DFT results

compound, symmetry, system, functional, remark, theoretical minimum vertical band gap [eV]
In3GaTe2Se2, Cm, -, GLLB-SC, -, 0.616
SnGeO4, P-421m, "(100) slab, 6.9 Å film", PBE0@PBE, -, 4.131
BeZn2S2Te, Imm2, -, PBE, -, 1.405
Pb2SnS2Te, P3m1, -, PBEsol, doubtful: the gap is so narrow that the bands may be crossed or inverted, 0.099
Cu3BrI2, Imm2, "(100) slab, 6.3 Å film", PBE, -, 1.260
Si3H, -, "two-dimensional crystal, with F for the outermost H", HSE06, -, 2.170
CaHfO2F2, R3m, "(11-20) slab, 5.5 Å film", PBEsol, -, 4.593
tetragonal GeS2, I-42d, -, PBEsol, -, 2.538